Simulation summary

Formula & Symmetry & Method & Bulk modulus B [GPa] \\
\hline
NiPtS2Br2 & R-3m & r2SCAN+rVV10 & 39 \\
Ta$_{4}$Cu$_{2}$O$_{11}$ & C2/c & r²SCAN & 195 \\